First-principles data

cubic diamond (C), substitutional vanadium dopant, charge 0, spin 1/2, about D2d symmetry, nucleus: V with 12 C at 1.81 to 2.58 Å, part of the defect and with the most spin | DD-PBE0 on HSE06 geometries (remark: transition-metal guests' couplings missed their lab check; the orbital term is left out, and may be large) | axial ⁵¹V hyperfine coupling b (A∥ = a + 2b) -86.8 MHz